Calculated properties

formula & space group & case & functional & lattice thermal conductivity along the c axis at 300 K (BTE, r2SCAN) [W m-1 K-1] \\
\hline
cubic La$_{3}$ScO$_{6}$ & Ia$\bar{3}$, no. 206 & temperature: 300 & r2SCAN & 2.63 \\
monoclinic Ba$_{2}$ZnTeO$_{6}$ & C2/m, no. 12 & temperature: 300 & r2SCAN & 1.16 \\